DFT results

## NiHI (P6₃/mmc), +1.5% axial strain in the [0001] direction
PBE results
average strain perpendicular to the loading direction: -0.189 %

## wurtzite GaN (P63mc), +1% uniaxial strain along [11-20]
PBE results
average strain perpendicular to the loading direction: -0.232 %

## NiCo₅Nb₂Ti₂ (P4/mmm), +0.75% axial strain in the [110] direction
PBE results
average strain perpendicular to the loading direction: -0.239 %

## Pb₄Sb₂S₅Te₂ (R3̄m), -0.8% axial strain in the [11̄00] direction
r2SCAN+rVV10 results
average strain perpendicular to the loading direction: 0.262 %

## CdMgS₂ (R3̄m), -0.8% axial strain in the [112̄0] direction
PBE results
average strain perpendicular to the loading direction: 0.211 %

## Mo₂SSe₃ (P3m1), +2.4% axial strain in the [0001] direction
PBE+D3(BJ) results
average strain perpendicular to the loading direction: -0.105 %

## LiSbO₂ (P4mm), -1.6% axial strain in the [110] direction
rev-vdW-DF2 results
average strain perpendicular to the loading direction: 1.092 %

## RuZrSr₂O₆ (I4/m), +1.6% axial strain in the [001] direction
PBEsol results
average strain perpendicular to the loading direction: -0.429 %

## ZrNbCN (P4mm), -1.5% uniaxial strain along [001]
PBE results
average strain perpendicular to the loading direction: 0.223 %

## Ga₈TeSe₇ (P3m1), +1.5% axial strain in the [112̄0] direction
PBE+D3(BJ) results
average strain perpendicular to the loading direction: -0.358 %

## BiGaFe₃Mn₃ (P6̄m2), -1% axial strain in the [0001] direction
PBE results
average strain perpendicular to the loading direction: 0.279 %

## CSiO₄ (I4₁md), -1.2% axial strain in the [110] direction
r²SCAN results
average strain perpendicular to the loading direction: 0.485 %

## Ag₂AuIrLu₄ (R3̄m), -2.4% axial strain in the [0001] direction
PBEsol results
average strain perpendicular to the loading direction: 0.732 %

## AlGa₆P₂As₅ (R3m), +1% axial strain in the [0001] direction
r²SCAN results
average strain perpendicular to the loading direction: -0.172 %

## AgCo (P6̄m2), -1% axial strain in the [112̄0] direction
PBE results
average strain perpendicular to the loading direction: 0.321 %

## Fe₁₇Sc₂C₃ (R3̄m), +1.2% axial strain in the [0001] direction
PBEsol results
average strain perpendicular to the loading direction: -0.233 %